r2SCAN predicts that La6UO12 [R-3] has an ab-plane hole mass of 4.2 m_e and a hole effective mass along the c axis of 29 m_e.
r2SCAN+rVV10 gives YbBiBr6 [No. 146] an ab-plane hole mass of 1.9 m_e and a hole effective mass along the c axis of 3.9 m_e.
r2SCAN+rVV10 predicts that C14H12F3NO4 [P-1] has a hole effective mass at 7° from the normal to the ac plane of 9.1 m_e and a hole effective mass at 16° from the a axis of 16 m_e.
r2SCAN+U+rVV10 predicts that KAgCoCl5 [No. 15] has a hole effective mass at 2 degrees from the crystallographic c direction of 1.6 m_e, a mh* along b of 17 m_e and a hole mass 2° off the bc-plane normal of 22 m_e.
r2SCAN predicts that CaHf2TeO8 [No. 65] has a hole effective mass along [100] of 2.0 m_e, a hole effective mass along the c axis of 2.4 m_e and a mh* along b of 2.8 m_e.
r2SCAN predicts that CaUS3 [No. 62] has a mh* along b of 1.5 m_e and a hole effective mass along [100] of 14 m_e.
r2SCAN gives Ca3SeS2 [No. 164] an ab-plane hole mass of 0.72 m_e and a hole effective mass along the c axis of 1.4 m_e.
r2SCAN predicts that RbKF3 [Imma] has a mh* along b of 1.1 m_e.